Computed values

[r2SCAN+rVV10] ordered AgInTe1.5S0.5(0 0 1) [C2], top layer Te, then In, from the bulk band edges: electron affinity = 4.78 eV
[hybrid DFT (HSE06)] GeVO4(1 0 0) [Cmmm], top layer O, then GeVO2, from the bulk band edges: electron affinity = 5.08 eV
[hybrid DFT (HSE06)] Ba4ZrO6 [R-3c], (01-12) surface, ending in O over Ba, from the bulk band edges: electron affinity = 0.66 eV
[DFT (r2SCAN)] zinc(II) sulfide(11-20) [P3m1], top layer ZnS, then ZnS, from the bulk band edges: electron affinity = 3.61 eV; vs expt.: ZnS (phase not stated): electron affinity 3.82 eV (300 K)
[hybrid DFT (HSE06)] InP4N7(1 0 0) [Pmn2_1], top layer InN, then P, from the bulk band edges: electron affinity = 1.11 eV
[hybrid DFT (HSE06)] CsUVO6(0 0 1) [P2_1/c], top layer O, then O and U, from the bulk band edges: electron affinity = 3.18 eV
[hybrid DFT (HSE06)] Li2CuW2O8(1 0 1) [P-1], top layer Li, then O and O, from the bulk band edges: electron affinity = 3.75 eV
[r2SCAN+rVV10] ordered Mg0.5Cd0.5Te(1 0 1) [Pm], top layer MgTe (out of MgCdTe2), then MgCdTe2, from the bulk band edges: electron affinity = 3.31 eV
[hybrid DFT (HSE06)] Cs2GeSe3(2 0 -1) [C2/m], top layer Cs, then Se, from the bulk band edges: electron affinity = 2.05 eV
[hybrid DFT (HSE06)] Li2Ti6O13 [C2/m], (010) surface, ending in Li2Ti6O13 over Li2Ti6O13, from the bulk band edges: electron affinity = 3.36 eV
[DFT (r2SCAN)] Ba2AgTeO6 [I4/m], (101) surface, ending in Ag over O, from the bulk band edges: electron affinity = 3.75 eV
[hybrid DFT (HSE06)] ordered Hg0.4Cd0.4Zn0.2Te(0 0 1) [I-4m2], top layer half a plane of Hg, then Te and Cd, from the bulk band edges: electron affinity = 4.35 eV
[DFT (r2SCAN)] AgCr5S8(0 0 1) [P2_1/m], top layer Ag, then 2 S, from the bulk band edges: electron affinity = 3.94 eV
[DFT (r2SCAN)] Mg6Ge2Si(0 0 1) [Immm], top layer half a plane of Mg2Si, then Mg2Ge, from the bulk band edges: electron affinity = 3.35 eV
[hybrid DFT (HSE06)] AgMg2GaSe4(1 0 1) [I-42m], top layer half a plane of Ag, then Se, from the bulk band edges: electron affinity = 3.80 eV
[DFT (r2SCAN)] CdGeAsP(1 1 0) [I2_12_12_1], top layer P, then CdGe, from the bulk band edges: electron affinity = 4.50 eV